Computed values

amorphous indium-gallium oxide (2:1 In:Ga), In atom (with a share of the trapped electrons; neighbours O at 2.12, 2.19, 2.25 and 2.57 Å; nearest metal In at 2.81 Å; 5.16 Å from the defect) at interstitial H (charge -1; as a hydroxyl; nearest metals Ga at 2.4 Å, In at 2.6 Å, Ga at 2.8 Å, In at 3.0 Å and In at 3.1 Å)
functional: LAK ΔSCF on r2SCAN geometries
remark: not checked against measurements; a learned potential made the glass; metals trap two of the electrons, and in HSE06 such forms are almost never as stable as charge +1; without the cell's charged background, about 0.2 eV higher per unit of positive charge
In 3d core-level binding energy shift relative to the In average in the defect-free film: -0.50 eV

amorphous LaAlO3, reaction Al-O + NH3 → Al-NH2 + H-O of one molecule with one Al-O bond, at one 1.78 Å bond picked for a low transition state and for a low product, with the attacked Al bonded to 4 O, and the leaving O to 3 Al and 1 La at angles of 91°, 92° and 175° to the bond
functional: PBE0-D3(BJ) on r2SCAN+rVV10 geometries
remark: not checked against measurements; a learned potential made the glass; the search is unsure in glasses with a metal
ΔE(free molecule + empty glass → pre-reaction complex): -1.00 eV

bare Pt(111), Cl atom (in Cl3Si; bonded to Si, and to Pt of the surface) of reacted SiHCl3 (split into Cl3Si (on Pt) and H (on Pt)), coverage 0.94 per nm²
functional: RPBE ΔSCF on r2SCAN+rVV10 geometries
remark: not checked against measurements; other products may be lower
Cl 2p3/2 BE shift (after adding the work function of the surface without adsorbates, reference: Cl attached to Si in SiHCl3 vapor): -2.29 eV

the aqueous cleavage of the Ti-O bond of Ti(OH)3-OTi(OH)3 (a cluster model of TiO2) by OH⁻, 4 further explicit waters, etchant at 1 mol/L, hydrolysis
functional: ωB97M-V/C-PCM//B3LYP-D4
remark: this method missed its lab check; the change with temperature is unreliable; the metal has fewer neighbors than in many solids, so may react far more easily than its film; the metal may hold too few waters; ωB97M-V's barriers on metals are below measured ones; forms with a further bridge, which can be much lower, were left out
log10 of the Eyring rate constant per bond (s⁻¹) at 80 °C and 1 M etchant: 7.3

quartz (SiO2) [#154], Ge_Si–S_O, most favourable atomic arrangement for each defect charge
functional: HSE06
remark: the supercell may bias an open shell's anisotropy; not checked against measurements
thermodynamic transition level ε(+1/0) relative to the valence band maximum at a hydrostatic volumetric strain of -1.5%: 1.315 eV
thermodynamic transition level ε(+1/0) relative to the valence band maximum at a hydrostatic volumetric strain of +1.5%: 1.245 eV
(+1/0) charge transition level above the VBM at -2% biaxial strain in the (001) plane: 1.371 eV
(+1/0) charge transition level above the VBM at +2% biaxial strain in the (001) plane: 1.168 eV
CTL (+1/0) from the valence band edge at -1% strain, [100] uniaxial loading, most favourable orientation: 1.306 eV
CTL (+1/0) from the valence band edge at +1% strain, [100] uniaxial loading, most favourable orientation: 1.253 eV

PH2 adsorbed on the Co/Si termination of CoSi2(110)
functional: r2SCAN+rVV10//rev-vdW-DF2
remark: the same calculation in rev-vdW-DF2 missed its lab check
formation energy (reference species: PH3(g), H2(g)): -1.37 eV

hydroxylated hexagonal La2O3(0001), with 10.0 OH per nm², reaction O-H* + AlMe3 → O-AlMe2* + CH4 (first ligand exchange), 1.20 nm² cell
functional: RPBE//r2SCAN+rVV10
remark: r2SCAN+rVV10 missed its lab check on barriers
surface reaction barrier from the adsorbed reactant, E_act: 0.83 eV
ETS relative to separated reactants: -0.25 eV

initially bare 4H-SiC(11-20), after adsorbing 7.5 HF per nm², reaction HF(g) → HF(surface, split or whole), 1.07 nm² cell
functional: RPBE//r2SCAN+rVV10
remark: r2SCAN+rVV10 missed its lab check on metals
average reaction energy from zero to this coverage: -3.40 eV
mean energy of reaction for raising the coverage from 3.7 per nm² to this value: -3.36 eV